First-principles data

formula, space group, case, theory, remark, result
Ni2CoAl4, P4/mmm, -, PBEsol+SOC, -, magnetization M 0.1 μ_B/atom
MgCu2SiS4, Pmn21, "+1.5% biaxial strain in the (100) plane, other dimensions held", DFT-PBEsol, -, harmonic mean of the directional hole effective masses 0.753 m_e; strain energy per atom 4.349 meV per atom; avg. in-plane stress (+ = tension) 2.617 GPa
Ga2PN, Pmc21, -, TPSS, -, computed band gap Eg 0.2 eV
ordered InMo0.5W0.5N3, #146, -, DFT-PBEsol, -, harmonic mean of the directional hole effective masses 0.920 m_e; polycrystalline shear modulus in the Voigt-Reuss-Hill approximation 67.51 GPa; Young's modulus (Voigt–Reuss–Hill average) 179.5 GPa; second-order elastic constant C11 339.1 GPa; second-order elastic constant C12 153.8 GPa
VAu2, #63, "+3.6% (010) biaxial strain, out-of-plane dimension fixed", PBEsol+DMFT, -, largest local d moment surviving at long times in the paramagnet 2.638 μB; largest instantaneous d-electron local moment 2.989 μB
CoNi5, P-62m, +2% biaxial strain in the (0001) plane, PBEsol+DMFT, -, largest local d moment surviving at long times in the paramagnet 1.316 μB; largest instantaneous d-electron local moment 1.773 μB; quasiparticle mass enhancement 2.550
Lu3CuGeS7, #173, at 7.5 GPa, DFT-HSE06, -, volume per atom 18 Å³/atom
ordered Al0.2Ga0.8Sb0.6As0.4, #160, -, DFT-PBEsol, -, volume per atom 26 Å³/atom
PbCdSn2Se4, Imma, -, HSE12s, doubtful: it includes the strain energy of another functional's geometry, energy relative to the P2/m ordering -0.058 meV per atom
ordered Ag2Si0.5Ge0.5S3, #8, at 8 GPa, MS1, -, average electron effective mass 0.47 m_e
InBP2, #156, -, DFT-HSE06, doubtful: it includes the strain energy of another functional's geometry, E_form 0.1 eV per atom
ZnGeSb, #164, -, PET-MAD-S 1.6 (machine-learned potential), -, second-order elastic constant C11 99.22 GPa; second-order elastic constant C12 40.12 GPa; second-order elastic constant C13 4.59 GPa; second-order elastic constant C33 52.10 GPa; second-order elastic constant C44 -20.83 GPa
ordered Mg0.5Zn1.5La, #123, +4.5% shear deformation between [110] and [001], DFT-HSE06, -, computed band gap Eg 0.0 eV
Au2CuSn, #225, at 4 GPa, DFT-r2SCAN, -, cell length a 6.496 Å; mass per unit volume 13.96 g/cm3; average nearest-neighbor distance 2.813 Å; average distance from the Au site to its 8 nearest neighbors 2.813 Å
ordered RbTe0.75Se0.25, #6, -, DFT-PBEsol, -, lowest zone-center optical phonon frequency (negative if imaginary) 22.68 1/cm; threshold energy for strong absorption (10 per micrometer) 1.579 eV; R(589 nm) 29.86 %; 589 nm refractive index 2.263; extinction coefficient κ (λ = 589 nm) 1.503; 193 nm refractive index 1.449
SbAlAs2, P3m1, -, MACE-MPA-0 (machine-learned potential), -, E_form -0.1 eV per atom
ordered Hf0.5Zr0.5WSi, #38, -, MACE-MPA-0 (machine-learned potential), -, lowest zone-center optical phonon frequency (negative if imaginary) 44.35 1/cm
CrAl, Pm-3m, -, DFT-r2SCAN, not the ground state, mass per unit volume 4.707 g/cm3; average nearest-neighbor distance 2.625 Å; cell length a 3.032 Å; average distance from the Cr site to its 8 nearest neighbors 2.625 Å
NbPt5Cu2, #139, -, PET-OMAD-S (machine-learned potential), -, volume per atom 14 Å³/atom
barium tetragermanate, #150, "(11-20) biaxial strain, ε = +1.6%", DFT-r2SCAN, -, strain energy per atom 3.733 meV per atom; avg. in-plane stress (+ = tension) 2.784 GPa
IrCo4Pt2, #160, -, MACE-MPA-0 (machine-learned potential), -, lowest zone-center optical phonon frequency (negative if imaginary) 45.11 1/cm
TiSn3S7Se, #160, -, PET-MAD-S 1.6 (machine-learned potential), -, volume per atom 23 Å³/atom
Cs2KVI6, #225, -, TM, "doubtful: the average over energy may be far from the value at the Fermi level itself, and can even change the other way", DOS within ~0.2 eV of EF 0.749 states/eV per atom
magnesium telluride, #216, uniaxial strain ε = -1.5% along [111], DFT (LDA), -, median optical transition energy 4.846 eV; strain energy per atom 1.033 meV per atom; uniaxial stress (tension positive) -0.661 GPa